## Au2BrCl (I-4m2)
GW (G₀W₀@PBEsol) results
calculated energy band gap: 2.24 eV

## Ti5CN4 (Immm), (010) surface, 6.4 Å film
PBE results
calculated energy band gap: 0.00 eV